Simulation summary

## anatase (TiO2), Bi substituting for Ti, charge 0, spin 1/2, about D2d symmetry, nucleus: Ti with 6 O at 1.93 to 1.97 Å, 3.17 Å from the atom with the most spin, mean of 4 alike
hybrid DFT (HSE06) results
remark: this charge is never the stable one
d-projected spin magnetization within the atom's PAW sphere: 0.012 electrons